DFT results

DFT-PBEsol run on MgO finished: mean high-frequency relative permittivity = 3.244, static refractive index n(0) averaged over directions = 1.801, linear birefringence (e-ray index minus o-ray index) = 0.000; vs observed: electronic permittivity = 3.01, refractive index = 1.7366 (at 589 nm, isotropic)
r2SCAN+D3(BJ)-ATM run on 1T-HfS₂ in P3̄m1, under uniaxial strain of +2% in the [11̄00] direction finished: lowest zone-centre optic mode frequency (negative when imaginary) = 150.1 cm⁻¹, mean high-frequency relative permittivity = 7.273, static refractive index n(0) averaged over directions = 2.697; vs observed: unstrained HfS2 (CdI2 type, P-3m1): electronic permittivity = 6.2 (in the basal plane, 298 K, infrared reflectance); unstrained HfS2 (P-3m1): refractive index = 2.49
r2SCAN+rVV10 run on 2H-WSe₂ finished: CBM effective mass = 0.53 m₀
HSE06@PBE run on Zr₂HfSe₆ in C2/m, uniaxial [100] strain of +2.4%, laterally clamped finished: calculated direct band gap = 1.275 eV